Simulation summary

PdIBr (P21/c) / mBJ / calculated TB-mBJ direct–fundamental bandgap difference ΔEg 0.05 eV
Li2VO2N (Cmc21) / mBJ / calculated TB-mBJ direct–fundamental bandgap difference ΔEg 0.14 eV
Tl2HgSnSe4 (I-42m) / mBJ / calculated TB-mBJ direct–fundamental bandgap difference ΔEg 0.24 eV
cubic barium bismuth scandium oxide (Ba2BiScO6) (Fm-3m, No. 225) / mBJ / calculated TB-mBJ direct–fundamental bandgap difference ΔEg 0.04 eV
tetragonal strontium tantalum chloride (SrTa2Cl12) (I-42d, No. 122) / mBJ / calculated TB-mBJ direct–fundamental bandgap difference ΔEg 0.03 eV
thallous fluoride-I / mBJ / calculated TB-mBJ direct–fundamental bandgap difference ΔEg 0.10 eV
chalcopyrite AgFeSe2 / mBJ / calculated TB-mBJ direct–fundamental bandgap difference ΔEg 0.07 eV
brannerite-type cadmium metavanadate / mBJ / calculated TB-mBJ direct–fundamental bandgap difference ΔEg 0.06 eV
beta-As2Te3 (R-3m) / mBJ / calculated TB-mBJ direct–fundamental bandgap difference ΔEg 0.00 eV
orthorhombic lead platinum oxide (PbPtO3) (Cmcm, No. 63) / mBJ / calculated TB-mBJ direct–fundamental bandgap difference ΔEg 0.29 eV